Relaxed structures from a DFT study of these cases:
- tricarbonyl(cycloheptatriene)molybdenum adsorbed on a full inhibitor layer of pyridine (bound by pyridine → C5H4N* + ½ H2; 4.7 per nm²) on bare W(110)
- the reaction Mo(cht)(CO)3 → Mo(cht)(CO)2* + CO* (Mo(cht)(CO)3 = tricarbonyl(cycloheptatriene)molybdenum) at a full inhibitor layer of pyridine (bound by pyridine → C5H4N* + ½ H2; 4.7 per nm²) on bare W(110)
- the reaction [C5H4N]* + Mo(cht)(CO)3 → [C5H4N]Mo(cht)(CO)2* + CO (Mo(cht)(CO)3 = tricarbonyl(cycloheptatriene)molybdenum) at a full inhibitor layer of pyridine (bound by pyridine → C5H4N* + ½ H2; 4.7 per nm²) on bare W(110)
- the reaction Mo(cht)(CO)3 → C10H7MoO3* + H* (by C-H scission; Mo(cht)(CO)3 = tricarbonyl(cycloheptatriene)molybdenum) at a full inhibitor layer of pyridine (bound by pyridine → C5H4N* + ½ H2; 4.7 per nm²) on bare W(110)
- tricarbonyl(cycloheptatriene)molybdenum adsorbed on a full inhibitor layer of pyridine (bound by pyridine → C5H4N* + ½ H2; 4.7 per nm²), less one molecule per cell, on bare W(110)
- the reaction Mo(cht)(CO)3 → C10H7MoO3* + H* (by C-H scission; Mo(cht)(CO)3 = tricarbonyl(cycloheptatriene)molybdenum) at a full inhibitor layer of pyridine (bound by pyridine → C5H4N* + ½ H2; 4.7 per nm²), less one molecule per cell, on bare W(110)
- the reaction [C5H4N]* + Mo(cht)(CO)3 → [C5H4N]Mo(cht)(CO)2* + CO (Mo(cht)(CO)3 = tricarbonyl(cycloheptatriene)molybdenum) at a full inhibitor layer of pyridine (bound by pyridine → C5H4N* + ½ H2; 4.7 per nm²), less one molecule per cell, on bare W(110)
- the reaction Mo(cht)(CO)3 → Mo(cht)(CO)2* + CO* (Mo(cht)(CO)3 = tricarbonyl(cycloheptatriene)molybdenum) at a full inhibitor layer of pyridine (bound by pyridine → C5H4N* + ½ H2; 4.7 per nm²), less one molecule per cell, on bare W(110)

They can include metastable forms and reference structures, such as a clean host or a free molecule. Learned potentials proposed many of the starting structures, and made any amorphous part.

A slab (C39H32MoN6O2W84), relaxed in r2SCAN+rVV10 with the first 42 atoms held:
164
Lattice="12.9382 0 0 -5.9863 11.47 0 0 0 32.5" pbc="T T F"
W 3.862 0.273 6
W 11.586 0.819 6
W 6.373 1.365 6
W 1.159 1.912 6
W 8.883 2.458 6
W 3.669 3.004 6
W -1.545 3.55 6
W 6.179 4.096 6
W 0.965 4.643 6
W 8.69 5.189 6
W 3.476 5.735 6
W -1.738 6.281 6
W 5.986 6.827 6
W 0.772 7.374 6
W 8.497 7.92 6
W 3.283 8.466 6
W -1.931 9.012 6
W 5.793 9.558 6
W 0.579 10.104 6
W -4.635 10.651 6
W 3.09 11.197 6
W 0 0 8.235
W 7.724 0.546 8.235
W 2.51 1.092 8.235
W 10.235 1.639 8.235
W 5.021 2.185 8.235
W -0.193 2.731 8.235
W 7.531 3.277 8.235
W 2.317 3.823 8.235
W 10.042 4.37 8.235
W 4.828 4.916 8.235
W -0.386 5.462 8.235
W 7.338 6.008 8.235
W 2.124 6.554 8.235
W -3.09 7.101 8.235
W 4.635 7.647 8.235
W -0.579 8.193 8.235
W 7.145 8.739 8.235
W 1.931 9.285 8.235
W -3.283 9.832 8.235
W 4.441 10.378 8.235
W -0.772 10.924 8.235
W 3.895 0.256 10.431
W 3.657 3.015 10.437
W 5.804 9.559 10.408
W 11.587 0.817 10.495
W 6.368 1.373 10.466
W 1.154 1.915 10.451
W 8.875 2.457 10.491
W -1.562 3.543 10.469
W 6.187 4.096 10.484
W 0.967 4.646 10.469
W 8.708 5.192 10.465
W 3.458 5.727 10.457
W -1.738 6.292 10.484
W 5.984 6.82 10.471
W 0.778 7.39 10.496
W 8.5 7.919 10.48
W 3.279 8.465 10.499
W -1.912 9.009 10.481
W 0.593 10.119 10.511
W -4.63 10.651 10.471
W 3.076 11.198 10.501
W 0.002 0.005 12.647
W 2.48 1.054 12.62
W 4.952 2.234 12.589
W 10.019 4.374 12.632
W -0.38 5.477 12.61
W 4.665 7.632 12.558
W 7.128 8.721 12.627
W 4.535 10.348 12.621
W 7.854 0.539 12.749
W -0.157 2.742 12.656
W 7.514 3.248 12.654
W 2.311 3.846 12.655
W 4.755 4.886 12.706
W 7.299 5.981 12.72
W -3.152 7.131 12.74
W -0.607 8.201 12.697
W -3.224 9.857 12.665
W -0.752 10.93 12.657
W 10.305 1.764 12.764
W 2.115 6.508 12.751
W 1.904 9.164 12.883
C 2.898 10.573 14.188
N 5.556 0.951 14.283
C 6.413 2.108 14.275
N -2.284 5.736 14.255
C -1.215 6.717 14.275
C 1.44 1.596 14.38
N 1.24 3.014 14.375
C 2.245 7.898 14.62
C -3.825 9.018 14.577
C 5.215 11.27 14.622
C 6.515 5.752 14.726
N 7.734 8.917 14.659
N 4.291 10.179 14.655
N 5.215 5.302 14.757
O 2.139 6.654 14.869
C 8.404 0.254 14.966
C 10.723 1.129 15.011
H 6.19 11.002 15.039
C 9.359 1.308 15.21
H 9.441 4.417 15.314
H -1.789 11.253 15.341
H 7.413 0.292 15.39
H 11.424 1.832 15.446
H 0.732 4.752 15.415
C 10.262 5.114 15.434
C 4.918 0.583 15.456
C 0.844 3.678 15.522
C 1.239 0.935 15.636
C 6.654 2.708 15.551
H 7.283 3.588 15.582
C -0.689 7.01 15.571
H 0.086 7.758 15.621
H 9.009 2.218 15.677
H -2.027 9.044 15.744
H -4.538 11.344 15.683
H 3.544 4.689 15.797
H 6.022 8.832 15.783
C 7.101 8.911 15.838
C -3.106 9.007 15.782
C 4.557 5.062 15.898
C 7.123 6.011 15.967
H 8.139 6.386 15.987
Mo 2.616 9.535 15.997
C -2.103 5.383 16.632
C 5.204 1.146 16.656
C 6.118 2.226 16.708
C 0.659 3.026 16.7
C -1.096 6.377 16.708
C 0.879 1.618 16.762
H 4.6 7.718 16.813
C 0.825 9.538 16.774
C -3.756 9.021 17.011
C 7.789 8.995 17.04
C 5.149 5.278 17.13
H 2.383 6.846 17.108
C 6.45 5.775 17.159
H 5.063 10.126 17.202
C 3.87 8.316 17.342
O -0.194 9.558 17.334
H 4.719 0.766 17.545
H -2.451 4.857 17.513
H 0.362 3.59 17.575
C 2.578 7.792 17.608
C 4.148 9.696 17.596
H 0.782 1.095 17.707
H 6.349 2.703 17.652
H -0.655 6.64 17.661
H -3.177 9.066 17.927
H 9.393 0.15 17.978
H 4.592 5.078 18.037
H 7.235 9.003 17.97
H 6.939 5.979 18.107
C 3.184 10.567 18.141
H 0.847 7.466 18.822
C 1.86 7.869 18.939
C 2.285 10.328 19.261
H 2.363 7.144 19.598
C 1.743 9.171 19.651
H 2.028 11.22 19.826
H 1.099 9.171 20.525
